{"formula": "otherwise H-passivated Si(001)-2×1 surface with non-rebonded SB steps", "case": "reaction SiHCl3(g) → SiCl3* + H* (dissociative adsorption) at two neighbouring atoms of a step's edge (bare Si and bare Si), cell cross-section 4.73 nm² parallel to the surface", "xc": "r2SCAN+rVV10", "zero-point correction to the adsorption energy before reaction [eV]": 0.01, "zero-point correction to the reaction energy (from the separated reactants to the product) [eV]": 0.02}
{"formula": "a-SiO2 surface with OH coverage of 4.1 nm⁻²", "case": "etch step (*O)SiF3 + HCOOH(g) → *OH + SiF3(OCHO)(g) (HCOOH breaking the last Si-O back bond; once the site has reacted with 2 HF), initial d(Si-F) = 1.56, 1.57, 1.57 Å and d(Si-O) = 1.60 Å at the reacting Si, 1.60 Å bond broken, cell area 1.45 nm²", "xc": "r2SCAN+rVV10", "remark": "one patch of a glass that a learned potential made; one site of one small amorphous model; the surface is metastable, as it has a lower form", "zero-point correction to the adsorption energy before reaction [eV]": 0.04, "zero-point correction to the reaction energy (from the separated reactants to the separated products) [eV]": -0.01}